Simulation summary

With r²SCAN, we obtain for Ag₂LaF₆(201̄) surface (C2/m) (F-terminated, with Ag, F and F beneath) a sphere-integrated magnetic moment of the topmost silver atoms of 0.34 Bohr magnetons.
With r2SCAN+U, we obtain for CoB₂S₄O₁₆(102̄) surface (P2₁/c) (terminated by a half layer of O, with a half layer of O and S beneath) a sphere-integrated magnetic moment of the topmost cobalt atoms of 2.60 Bohr magnetons.
With r²SCAN, we obtain for Mn₃As₂(201̄) surface (C2/m) (terminated by a half layer of Mn, with MnAs beneath) a sphere-integrated magnetic moment of the topmost manganese atoms of 3.91 Bohr magnetons.
With r²SCAN, we obtain for IrPtSr₂O₆(100) surface (C2/m) (Sr-terminated, with O beneath) a sphere-integrated magnetic moment of the topmost oxygen atoms of 0.42 Bohr magnetons and a sphere-integrated magnetic moment of the topmost iridium atoms of 0.95 Bohr magnetons.